amorphous In-Ga-Zn-O (In:Ga:Zn = 2:3:1), O atom (bonded to 3 Ga; 3.39 Å from the defect) at an O vacancy (charge 0; the missing O was bonded to 1 In, 1 Ga and 1 Zn; nearest metals In at 1.8 Å, Ga at 2.0 Å, Zn at 2.2 Å, In at 3.3 Å and In at 3.5 Å) / DFT-r2SCAN (remark: such values missed their lab check; a learned potential made the glass; includes a lasting rearrangement of the glass) / quadrupole coupling C_Q of ¹⁷O 6.12 MHz / field-gradient asymmetry η 0.21